First-principles data

rev-vdW-DF2 run on dissociation of adsorbed SiH3CH3 into adsorbed SiH2CH3 and H on Ni/Si-terminated NiSi(010) (b < a < c setting) (remark: not checked against measurements; a bond is so stretched that an adsorbate may be little more than its pieces) finished: reaction energy (each species adsorbed separately) = -0.72 eV
r2SCAN+rVV10//rev-vdW-DF2 run on reaction HF* + O* → OH* + F* on Al/Cu-terminated η2-CuAl(001) (axes b < c < a) (remark: not checked against measurements) finished: reaction energy (each species adsorbed separately) = -1.76 eV
optB88-vdW//rev-vdW-DF2 run on CH3C(C)CH* → CH2C(C)CH* + H* on Al/Cu-terminated θ-CuAl2(101) (remark: not checked against measurements) finished: reaction energy (each species adsorbed separately) = 0.47 eV
optB88-vdW//rev-vdW-DF2 run on H loss from cyclo[C(CH3)(NCH3)N(CH3)SiH]* to the surface, giving cyclo[C(CH3)(NCH3)N(CH3)Si]* + H*, on Co(0001) (remark: not checked against measurements) finished: reaction energy (each species adsorbed separately) = -0.40 eV
rev-vdW-DF2 run on SiHOC(CF3)(CHC(CF3)(O))* → SiOC(CF3)(CHC(CF3)(O))* + H* on Cu(111) (remark: not checked against measurements) finished: reaction energy (each species adsorbed separately) = 0.23 eV
r2SCAN on r2SCAN+rVV10 geometries run on non-crystalline Y2Si2O7, reaction Si-O + NH3 → Si-NH2 + H-O of one molecule with one Si-O bond, at one 1.64 Å bond picked as typical, with the attacked Si bonded to 4 O, and the leaving O to 1 Si and 2 Y at angles of 121° and 128° to the bond (remark: the same calculation in r2SCAN+rVV10 missed its lab check on reaction energies; a learned potential made the glass; other bonds change too; the search is unsure in glasses with a metal) finished: reaction energy (from the free gas and the empty glass, negative if favourable) = 1.49 eV
HSE06-D3(BJ)//r2SCAN+rVV10 run on hydroxylated monoclinic HfO2(-111), with 2.3 terminal OH and 2.3 bridging OH per nm², reaction O-HfCl3* + O → O-HfOCl2* + Cl (ligand's substitution by a radical; following O-H* + HfCl4 → O-HfCl3* + HCl; the grafted Hf is bonded to two O and one OH of the surface), 1.31 nm² cell (remark: not checked against measurements) finished: reaction energy (from the separated reactants to the separated products) = -0.15 eV
optB88-vdW//rev-vdW-DF2 run on the reaction CH3C(C)(O)O* → CH3C(O)O* + C* on Ir(100) (remark: not checked against measurements) finished: reaction energy (each species adsorbed separately) = -1.41 eV